Bis(cyclopentadienyl)dihydridomolybdenum adsorbed on amorphous HfO2 with 6.7 OH per nm² (1.19 nm² cell, gas at 10 Pa) was studied in transition-state theory on r2SCAN+rVV10 (remark: not checked against measurements; one patch of a glass that a learned potential made), where its log10 of the equilibrium fractional coverage of the molecular (non-dissociated) precursor state at 250 °C, ignoring its reactions equals -1.3. GaCl3 adsorbed on a full inhibitor layer of butanethiol (bound by BuSH → C4H9S* + ½ H2; 5.6 per nm²), less one molecule per cell, on bare TiN(100) (1.78 nm² cell) was studied in transition-state theory on rev-vdW-DF2//r2SCAN+rVV10 (remark: not checked against measurements; the reference layer relaxed to a lower form; with estimated vibrations), where its log10[k_des,mol (s⁻¹)] at 150 °C equals 12.6.